tetragonal Pt2Pd3Cu [P4/mmm], -0.8% uniaxial strain along [100] | DFT-r2SCAN | lattice constant c: 11.40 Å | density: 14.84 g/cm³ | mean distance to the nearest neighbour: 2.676 Å | shortest distance from Cu to its first shell of neighbours: 2.609 Å | longest distance from Cu to its first shell of neighbours: 2.765 Å | mean transverse strain: 0.301 %
orthorhombic SiCl2F3I [Cmce], at 1 GPa | r2SCAN+D3(BJ) | lattice constant a: 6.269 Å | lattice constant b: 8.211 Å | lattice constant c: 22.84 Å | density: 3.197 g/cm³ | mean distance to the nearest neighbour: 1.956 Å | shortest distance from Cl to its first shell of neighbours: 2.485 Å
tetragonal Pt5CuP [P4/mmm], -1.5% biaxial strain in the (001) plane | vdW-DF-C09 | density of states within about 0.2 eV of the Fermi level: 0.698 states/eV per atom | energy relative to the unstrained cell: 6.531 meV/atom | mean in-plane stress, positive in tension: -4.976 GPa
trigonal HfSn3S6Te2 [P3m1] | r2SCAN-L (remark: doubtful: it includes the strain energy of another functional's geometry) | formation energy: -0.63 eV per atom
monoclinic Ca2LuWO6 [C2/m] | DFT-r2SCAN | volume: 12.9 Å³ per atom
tetragonal Y3PdZn2 [P4/mmm], +1.2% uniaxial strain along [001] | DFT-PBEsol | volume: 21.4 Å³ per atom
rhombohedral Zn3Hg4STe6 [R3m] | Stillinger-Weber (force field) | shear modulus (Hill average): 16.32 GPa | Young's modulus (Hill average): 43.99 GPa | elastic constant C11: 69.57 GPa | elastic constant C12: 37.28 GPa | elastic constant C13: 35.34 GPa | elastic constant C33: 78.19 GPa
hexagonal Zr3Co2Ga3 [P-62m] | PET-OMat-S (machine-learned potential) | formation energy: -0.52 eV per atom